crystal & symmetry & theory & result & measured \\
\hline
BiCd$_{2}$O$_{6}$As & Cmc2$_{1}$ & r2SCAN & electronic permittivity 4.14; ionic permittivity 10.7; refractive index 2.04; birefringence 0.124; reflectance below the gap 0.116; electronic polarisability 17.3 Å³ per formula unit & - \\
Ba$_{2}$Sb$_{2}$O$_{2}$Se$_{3}$ & C2/m & HSE06 & electronic permittivity 8.74; refractive index 2.96; birefringence 1.375; reflectance below the gap 0.245; electronic polarisability 39.8 Å³ per formula unit & - \\
KAl$_{2}$(PO$_{4}$)$_{2}$(OH)·4H$_{2}$O & Pba2 & HSE06 & electronic permittivity 2.38; refractive index 1.54; birefringence 0.010; reflectance below the gap 0.046; electronic polarisability 18.6 Å³ per formula unit & refractive index 1.538 (minyulite, at 589 nm, greatest principal value) \\
Ni$_{2}$CrO$_{5}$B & Pbam & HSE06 & electronic permittivity 4.18; refractive index 2.04; birefringence 0.058; reflectance below the gap 0.118; electronic polarisability 10.3 Å³ per formula unit & - \\
AlGaMgO$_{4}$ & P4$_{1}$22 & r2SCAN & electronic permittivity 3.24; ionic permittivity 5.59; refractive index 1.80; birefringence 0.001; reflectance below the gap 0.082; electronic polarisability 6.94 Å³ per formula unit & - \\
sodium strontium orthoborate & P2$_{1}$/c & r2SCAN & electronic permittivity 2.80; ionic permittivity 6.38; refractive index 1.67; birefringence 0.051; reflectance below the gap 0.063; electronic polarisability 6.52 Å³ per formula unit & - \\
barium metatitanate & C222$_{1}$ & HSE06 & electronic permittivity 4.76; refractive index 2.18; birefringence 0.098; reflectance below the gap 0.138; electronic polarisability 8.85 Å³ per formula unit & BaTiO3 (P4mm): electronic permittivity 5.8 (square of refractive index), refractive index 2.39 (single crystal, wavelength not explicitly stated); BaTiO3 (tetragonal, P4mm): size of the birefringence 0.072 (single crystal, at 546.1 nm) \\
ytterbium ruthenate pyrochlore & - & HSE06 & electronic permittivity 6.20; refractive index 2.49; birefringence 0.000; reflectance below the gap 0.182; electronic polarisability 19.4 Å³ per formula unit & - \\